Calculated properties

cubic V3Ni20P6 (vanadium nickel phosphide) [Fm-3m] was studied in r2SCAN meta-GGA (remark: the magnetic order is undecided), where its magnetic moment per atom equals 0.10 Bohr magnetons per atom. Within r2SCAN+rVV10, monoclinic CuSnO3 (copper tin oxide) [P2_1/c] is found to have a magnetic moment per atom of 0.00 Bohr magnetons per atom. Within r2SCAN meta-GGA, trigonal intermetallic FeBe3 [P3m1] is found to have a magnetic moment per atom of 0.00 Bohr magnetons per atom. monoclinic intermetallic Sc4FeBe [P2/m] was studied in r2SCAN meta-GGA, where its magnetic moment per atom equals 0.05 Bohr magnetons per atom. orthorhombic GaTiO3 (gallium titanium oxide) [Pbam] was studied in r2SCAN+U, where its magnetic moment per atom equals 0.00 Bohr magnetons per atom. Within r2SCAN meta-GGA, rhombohedral Ta4Nb2Fe7H3 (tantalum niobium iron hydride) [R32] is found to have a magnetic moment per atom of 0.00 Bohr magnetons per atom. CuHgO2 [Imma] was studied in r2SCAN+rVV10, where its magnetic moment per atom equals 0.00 Bohr magnetons per atom. trigonal ZnHfRuO6 (zinc hafnium ruthenium oxide) [P-31c] was studied in r2SCAN meta-GGA, where its magnetic moment per atom equals 0.22 Bohr magnetons per atom. rhombohedral AgBiTeSe [R3m] was studied in r2SCAN+rVV10, where its magnetic moment per atom equals 0.00 Bohr magnetons per atom. tetragonal SrCuC (strontium copper carbide) [I4/mmm] was studied in r2SCAN meta-GGA, where its magnetic moment per atom equals 0.00 Bohr magnetons per atom. orthorhombic AlAsO4 [C222_1] was studied in HSE06 hybrid DFT, where its magnetic moment per atom equals 0.00 Bohr magnetons per atom. rhombohedral MgGe2VO6 [R-3] was studied in r2SCAN+U, where its magnetic moment per atom equals 0.00 Bohr magnetons per atom. tetragonal Ni2Cr2Se5 (nickel chromium selenide) [I4/mmm] was studied in r2SCAN+rVV10, where its magnetic moment per atom equals 0.46 Bohr magnetons per atom. orthorhombic LiMgH3 (lithium magnesium hydride) [Cmcm] was studied in r2SCAN meta-GGA, where its magnetic moment per atom equals 0.00 Bohr magnetons per atom. Within r2SCAN+U, triclinic V4Mo2O13 (vanadium molybdenum oxide) [P1] (remark: the magnetic order is undecided) is found to have a magnetic moment per atom of 0.32 Bohr magnetons per atom. Within r2SCAN meta-GGA, orthorhombic intermetallic Ni3Cu13 [Amm2] is found to have a magnetic moment per atom of 0.00 Bohr magnetons per atom. orthorhombic Ge2MoO7 [I2_12_12_1] was studied in r2SCAN+rVV10, where its magnetic moment per atom equals 0.00 Bohr magnetons per atom. Within r2SCAN+rVV10, orthorhombic Fe3Ir3Ga2B (iron iridium gallium boride) [Fmm2] is found to have a magnetic moment per atom of 0.95 Bohr magnetons per atom. orthorhombic Li5BO4 [Pmmn] was studied in r2SCAN meta-GGA, where its magnetic moment per atom equals 0.00 Bohr magnetons per atom. Within r2SCAN meta-GGA, orthorhombic MgInN (magnesium indium nitride) [P222_1] is found to have a magnetic moment per atom of 0.00 Bohr magnetons per atom. Within r2SCAN+rVV10, monoclinic Ca2RuO5 (calcium ruthenium oxide) [P2_1/c] is found to have a magnetic moment per atom of 0.00 Bohr magnetons per atom. tetragonal intermetallic ScTiPt2 [P4/mmm] was studied in r2SCAN meta-GGA, where its magnetic moment per atom equals 0.00 Bohr magnetons per atom. Within r2SCAN meta-GGA, triclinic Nb4Tc2O15 (niobium technetium oxide) [P-1] is found to have a magnetic moment per atom of 0.00 Bohr magnetons per atom. Within r2SCAN meta-GGA, hexagonal ScMgCCl [P6_3mc] is found to have a magnetic moment per atom of 0.00 Bohr magnetons per atom. Within r2SCAN meta-GGA, hexagonal Nb3Mn3ZnSi2 (niobium manganese zinc silicide) [P-6] is found to have a magnetic moment per atom of 0.92 Bohr magnetons per atom. monoclinic FeB3 (iron boride) [P2_1/m] was studied in GGA-PBEsol, where its magnetic moment per atom equals 0.00 Bohr magnetons per atom. Within r2SCAN+rVV10, orthorhombic CaB2C2 [Cmce] is found to have a magnetic moment per atom of 0.00 Bohr magnetons per atom. Within r2SCAN meta-GGA, tetragonal YAu3O6 (yttrium gold oxide) [I4_1/a] is found to have a magnetic moment per atom of 0.00 Bohr magnetons per atom. monoclinic intermetallic Na2CoSn5 [C2] was studied in GGA-PBEsol, where its magnetic moment per atom equals 0.00 Bohr magnetons per atom. Within r2SCAN+rVV10, HfGe4Bi5 [P2/m] is found to have a magnetic moment per atom of 0.00 Bohr magnetons per atom. Within HSE06 hybrid DFT, trigonal Fe2TcO5 (iron technetium oxide) [P-3c1] is found to have a magnetic moment per atom of 0.00 Bohr magnetons per atom. Within r2SCAN meta-GGA, cubic intermetallic Mn2AuAl [F-43m] is found to have a magnetic moment per atom of 0.01 Bohr magnetons per atom.